Calculated properties

Q: What does HSE06 give for an N dangling bond (backed by two Si) with added H near the interface of SiO2 on Si3N4 (within non-crystalline Si3N4, 5.1 Å from interface no. 1) (remark: one site in one model)?
A: The net spin moment (charge state 0) is 0.00 μB.

Q: What does r2SCAN give for an interstitial Al atom in hydrogenated amorphous silicon containing 10 at.% hydrogen (defect charge +1, energetically preferred site of each cell, arithmetic mean over cells) (remark: a learned potential made the glass)?
A: The net spin moment is 0 μB.

Task: estimate the HSE06 result for V_O near the Si4O5N2/Si(001) interface (a-Si4O5N2 side, 2.8 Å from interface 1, site with 2 Si nearest neighbors) (remark: one site in one model).
Answer: net spin moment (charge state +2) 0.00 μB and shortest distance across the vacancy, Si-Si (charge state +2) 4.48 Å

Q: What does HSE06 give for interstitial H near the interface of HfO2/SiO2 on Si(001) (0.7 Å into the Si from interface 1, the upper (001) face of Si against SiO2, bonded to 2 Si at charge +1, bonded to 1 Si at charge -1) (remark: one site in one model)?
A: The net spin moment (charge state +1) is 0.00 μB, the length of the H atom's shortest bond, to Si (charge state +1) is 1.623 Å and the intrinsic atomic orbital (IAO) charge of the H atom (charge state +1) is -0.16 e.

Q: What does HSE06 give for H_i near the a-Al2O3/a-In3GaZn2O8 interface (on the a-Al2O3 side, 3.2 Å from interface 1, bonds: 1 O at charge +1, 2 Al and 1 Zn at charge -1) (remark: one site in one model)?
A: The net spin moment (charge state +1) is 0.00 μB, the length of the H atom's shortest bond, to O (charge state +1) is 0.980 Å and the intrinsic atomic orbital (IAO) charge of the H atom (charge state +1) is 0.39 e.

Task: estimate the HSE06 result for V_O + 2 H near the a-HfO2/a-In2O3 interface (within non-crystalline In2O3, 6.5 Å from interface no. 1) (remark: one site in one model).
Answer: net spin moment (charge state +2) 0.00 μB

Q: What does HSE06 give for complex of Nb_W and a nearby H adatom in unsupported monolayer 2H-WS2 (remark: the same atoms are lower as another defect; such sites, shapes and spins missed their lab check)?
A: The net spin moment (charge 0) is 0.0 μB, the distance from the Nb atom to its nearest neighbour, S (charge 0) is 2.43 Å, the Bader charge of the Nb atom (charge 0) is 1.65 e, the distance from the H atom to its nearest neighbour, S (charge 0) is 1.35 Å, the height of the H atom above the sheet's outer atomic plane (charge 0) is 1.25 Å and the Bader charge of the H atom (charge 0) is 0.08 e.

Task: estimate the HSE06 result for a Si dangling bond (backed by three O) with added S near the interface of SiO2 on Si(001) (3.1 Å into the amorphous SiO2 from interface 1) (remark: one site in one model).
Answer: net spin moment (charge state -1) 0.00 μB, length of the S atom's shortest bond, to Si (charge state -1) 2.001 Å and intrinsic atomic orbital (IAO) charge of the S atom (charge state -1) -0.72 e

Task: estimate the HSE06 result for an O vacancy near the interfaces of Hf0.5Zr0.5O2 over SiO2 on Si(001) (0.4 Å into the amorphous SiO2 from interface 3, the second interface of SiO2 with Hf0.5Zr0.5O2, at a site bonded to 1 Hf + 1 Si + 1 Zr) (remark: one site in one model).
Answer: net spin moment (charge state 0) 0.00 μB and shortest distance across the vacancy, Si-Zr (charge state 0) 2.93 Å

Task: estimate the HSE06 result for C-for-S substitution in a freestanding monolayer of GaS (remark: such sites, shapes and spins missed their lab check).
Answer: net spin moment (charge -2) 0.0 μB, distance from the C atom to its nearest neighbour, Ga (charge -2) 1.92 Å and Bader charge of the C atom (charge -2) -1.44 e

Q: What does HSE06 give for an In vacancy with added 2 H near the interface of amorphous HfO2 on amorphous In3GaZn2O8 (3.2 Å into the amorphous In3GaZn2O8 from interface 1) (remark: one site in one model)?
A: The net spin moment (charge state +3) is 2 μB and the largest Hirshfeld spin of one atom, on O (charge state +3) is 0.96 μB.

Q: What does HSE06 give for a Ge dangling bond (backed by three Ge) near the interface of HfO2 on Ge(001) (0.4 Å into the Ge from interface 1, the upper (001) face of Ge against HfO2) (remark: one site in one model)?
A: The net spin moment (charge state +1) is 0.00 μB, the length of the Ge atom's shortest bond, to Ge (charge state +1) is 2.421 Å and the intrinsic atomic orbital (IAO) charge of the Ge atom (charge state +1) is 0.29 e.